Simulation summary

## aqueous HO₂⁻ etching of the Ti-N bond in TiF₃-NHTi(OH)₃, the O-O bond of the etchant unbroken (cluster model of oxidised TiN_x surfaces), 3 further explicit waters, etchant at 1 mol/L, a path on which the metal first binds the new group
B3LYP-D4/C-PCM results
remark: this method missed its lab check; the metal has fewer neighbors than in many solids, so may react far more easily than its film; the metal may hold too few waters; ωB97M-V's barriers on metals are below measured ones; forms with a further bridge, which can be much lower, were left out
ΔG at 25 °C from the lower to the upper of the two points defining the ωB97M-V barrier: 12.9 kJ/mol

## the aqueous cleavage of the Ge-Se bond of GeH2(OH)-SeGeH3 (a cluster model of GeSe) by acid hydrolysis with H3O⁺, 3 further explicit waters, etchant at 1 mol/L, associative path
B3LYP-D4/C-PCM results
remark: this method missed its lab check; probably too high, as the hydronium must stay beside the bond
ΔG at 25 °C from the lower to the upper of the two points defining the ωB97M-V barrier: 86.0 kJ/mol

## wet-etch step in which aqueous OH⁻ breaks the Ge-Si bond of the SiGe cluster model GeH₂F-SiH₃, 3 further explicit waters, etchant at 1 mol/L, associative path
B3LYP-D4/C-PCM results
remark: this method missed its lab check; ωB97M-V's barriers for Ge and SiGe are far above those from measured etch rates
ΔG at 25 °C from the lower to the upper of the two points defining the ωB97M-V barrier: 100.9 kJ/mol

## aqueous cleavage of the Sn-O bond of Sn(OH)3-OIn(OH)2(H2O) (a cluster model of an oxide of In, Ga, Zn or Sn, such as IGZO or ITO) by F⁻, 3 further explicit waters, etchant at 1 mol/L, a path on which the metal first binds the new group
B3LYP-D4/C-PCM results
remark: this method missed its lab check; the metal has fewer neighbors than in many solids, so may react far more easily than its film; the metal may hold too few waters; ωB97M-V's barriers on metals are below measured ones; forms with a further bridge, which can be much lower, were left out
ΔG at 25 °C from the lower to the upper of the two points defining the ωB97M-V barrier: 47.1 kJ/mol